Experimentally, BeO (P63mc) has a refractive index of 1.719 (bromellite (wurtzite type), at 589 nm) and a size of the birefringence of 0.015 (bromellite, at 589 nm). According to r2SCAN with independent particles and G0W0's gap, at 589 nm, wurtzite beryllium oxide (P6₃mc) (on the r2SCAN structure) has a refractive index of 1.64 and a birefringence of 0.0117. Experiment gives Mn2P2O7 (C2/m) a refractive index of 1.695 (at 589 nm). At the HSE level, thortveitite-type Mn2P2O7 (C2/m) (on the r2SCAN structure) (remark: on the structure from r²SCAN, of the electrons alone, at long wavelengths) shows a refractive index of 1.71 and a birefringence of 0.0260. Measurements on Cr2O3 (R-3c) find a refractive index of 2.55 (hexagonal). At the PBEsol+U level, corundum-type chromia (remark: of the electrons alone, at long wavelengths, on the crystal relaxed again in that, with a U of 2.8 eV on Cr) shows a refractive index of 2.58 and a birefringence of 0.0697. As measured, Bi12GeO20 (I23) has a refractive index of 2.5476 (sillenite, single crystal, at 632.8 nm). According to BLYP, sillenite-type Bi₁₂GeO₂₀ (remark: of the electrons alone, at long wavelengths) has a refractive index of 2.42 and a birefringence of 0.000. At the PBE+D3 level, barium gadolinium niobate double perovskite (I4/m) (remark: of the electrons alone, at long wavelengths) shows a refractive index of 2.23 and a birefringence of 0.0251. According to DFT-LDA, Bi4O3(BO3)2 (P21/c) (remark: of the electrons alone, at long wavelengths) has a refractive index of 2.36 and a birefringence of 0.0427. In the lab, In2O3 (Ia-3) shows a refractive index of 2.08 (cubic, Tl2O3 type, at 589.3 nm). At the r2SCAN with spin-orbit coupling, by independent particles and with the shift to HSE06's gap, at 589 nm level, c-indium oxide (on the r2SCAN structure) shows a refractive index of 2.05 and a birefringence of 0.000. In the lab, CuInTe2 (I-42d) shows a refractive index of 3.05 (300 K, long-wavelength limit). According to r2SCAN+rVV10 with independent particles and r2SCAN+rVV10's gap, chalcopyrite copper indium telluride (on the r2SCAN+rVV10 structure) (remark: at long wavelengths) has a refractive index of 3.49 and a birefringence of 0.105. According to r²SCAN, BaTe₄O₉ (C2/c) (on the r2SCAN+rVV10 structure) (remark: of the electrons alone, at long wavelengths) has a refractive index of 2.05 and a birefringence of 0.176. Experimentally, CaO (Fm-3m) has a refractive index of 1.83 (at 589.3 nm, 293 K). At the HSEsol level, calcium oxide (CaO) (remark: of the electrons alone, at long wavelengths) shows a refractive index of 1.84 and a birefringence of 0.000. At the r²SCAN level, NaBa₄Sb₃O₁₂ (Im3̄m) (on the r2SCAN+rVV10 structure) (remark: of the electrons alone, at long wavelengths) shows a refractive index of 2.00 and a birefringence of 0.000. Measurements on ZnF2 (P42/mnm) find a refractive index of 1.497 (rutile, single crystal). According to r2SCAN with independent particles and r2SCAN's gap, at 589 nm, rutile zinc fluoride (on the r2SCAN structure) has a refractive index of 1.57 and a birefringence of 0.0275. In the lab, YFeO3 (Pnma) shows a size of the birefringence of 0.034 (single crystal, n_a - n_b, light along c, wavelengths 1100-1800 nm; later compensator data somewhat smaller, polarization rotation spectrum). According to PBEsol+U, orthoferrite YFeO₃ (remark: of the electrons alone, at long wavelengths, on the crystal relaxed again in that) has a refractive index of 2.49 and a birefringence of 0.0765. According to r²SCAN, tetragonal spinel LiZnNbO4 (P4322) (on the r2SCAN+D4 structure) (remark: of the electrons alone, at long wavelengths) has a refractive index of 2.06 and a birefringence of 0.0438. As measured, ScF3 (Pm-3m) has a refractive index of 1.401 (at 589 nm). According to r²SCAN, cubic scandium fluoride (remark: of the electrons alone, at long wavelengths) has a refractive index of 1.46 and a birefringence of 0.000. Measurements on BaSnO3 (Pm-3m) find a refractive index of 2.09 (cubic perovskite, single crystal, at 600 nm). At the GGA-PBEsol level, cubic barium stannate (remark: of the electrons alone, at long wavelengths) shows a refractive index of 2.23 and a birefringence of 0.000. At the r2SCAN+rVV10 with independent particles and r2SCAN+rVV10's gap level, BiSbTeSe₂ (R3m) (on the r2SCAN+rVV10 structure) (remark: at long wavelengths) shows a refractive index of 4.85 and a birefringence of 0.396. Experimentally, KIO4 (I41/a) has a refractive index of 1.6205 (tetragonal, at 589 nm). At the GGA-PBE level, potassium periodate (KIO₄) (I4₁/a) (remark: of the electrons alone, at long wavelengths) shows a refractive index of 1.63 and a birefringence of 0.0336. According to GGA-PBEsol, double perovskite strontium yttrium tantalate (remark: of the electrons alone, at long wavelengths) has a refractive index of 2.10 and a birefringence of 0.0121. Experimentally, Li2CO3 (C2/c) has a refractive index of 1.43 (monoclinic, at 589 nm, lower of two listed values). According to r2SCANh, monoclinic lithium carbonate (remark: of the electrons alone, at long wavelengths) has a refractive index of 1.52 and a birefringence of 0.135. At the GGA-PBE level, monoclinic aluminum molybdate (remark: of the electrons alone, at long wavelengths) shows a refractive index of 1.77 and a birefringence of 0.0235. Experiment gives BaSe (Fm-3m) a refractive index of 2.268 (B1, at 589 nm). At the GGA-PBE level, rock-salt barium selenide (Fm3̄m) (remark: of the electrons alone, at long wavelengths) shows a refractive index of 2.29 and a birefringence of 0.000. According to revPBE+D3, cubic BaZrO3 (Pm-3m) (remark: of the electrons alone, at long wavelengths) has a refractive index of 2.20 and a birefringence of 0.000. Experiment gives NaCl (Fm-3m) a refractive index of 1.53 (at 520 nm). According to r²SCAN, rock-salt NaCl (Fm-3m) (on the r2SCAN+D4 structure) (remark: of the electrons alone, at long wavelengths) has a refractive index of 1.56 and a birefringence of 0.000. Experimentally, BP (F-43m) has a refractive index of 3.1 (at 589 nm). According to HSEsol, cubic boron phosphide (remark: of the electrons alone, at long wavelengths) has a refractive index of 2.90 and a birefringence of 0.000. As measured, EuSe (Fm-3m) has a refractive index of 2.51 (at 589 nm). According to HSE06+D3, rock-salt europium selenide (remark: of the electrons alone, at long wavelengths) has a refractive index of 2.60 and a birefringence of 0.000. According to r²SCAN, α-niobium dioxide (remark: of the electrons alone, at long wavelengths) has a refractive index of 3.12 and a birefringence of 0.0349. At the B3LYP level, barium nickel tantalate (Ba₃NiTa₂O₉) (P3̄m1) (remark: of the electrons alone, at long wavelengths) shows a refractive index of 2.08 and a birefringence of 0.0149. According to GGA-PBEsol, zinc tantalate (ZnTa₂O₆) (P4₂/mnm) (remark: of the electrons alone, at long wavelengths) has a refractive index of 2.38 and a birefringence of 0.0793. According to RPBE, CoNb2O6 (Pbcn) (remark: of the electrons alone, at long wavelengths) has a refractive index of 2.62 and a birefringence of 0.218. According to HSE06+D3, bismuth zinc oxyborate (Bi₂ZnB₂O₇) (Pba2) (remark: of the electrons alone, at long wavelengths) has a refractive index of 2.02 and a birefringence of 0.0640. According to GGA-PBEsol, orthorhombic perovskite lanthanum gallate (remark: of the electrons alone, at long wavelengths) has a refractive index of 2.25 and a birefringence of 0.0336.